DFT results

1. Sb₂Se₃ (#62), under biaxial strain of +2% in the (100) plane: PBEsol+D3(BJ) (remark: doubtful) conduction-band effective mass 0.29 m₀ [lab value: unstrained Sb2Se3 (Pnma): electron mass = 2.2 m_e]
2. LaBi₂AlO₆ (#146): DFT-PBE conduction-band effective mass 0.83 m₀
3. Ge4SSe3 (Cm): DFT (LDA) conduction-band effective mass 0.25 m₀
4. W3MoS3Se5 (P3m1), -3.6% biaxial strain in the (0001) plane: GFN1-xTB (tight binding) conduction-band effective mass 0.75 m₀
5. CoAlO₃ (#148), at a pressure of 3 GPa: DFT-PBEsol conduction-band effective mass 1.71 m₀
6. W₂Mo₂Se₇Te (#6), under biaxial strain of +1.5% in the (100) plane: rev-vdW-DF2 conduction-band effective mass 0.78 m₀
7. 1T-HfS₂ (#164): DFT (LDA) conduction-band effective mass 0.53 m₀
8. Na2WO4 (Fd-3m), +0.8% biaxial strain in the (001) plane: DFT-PBEsol conduction-band effective mass 0.54 m₀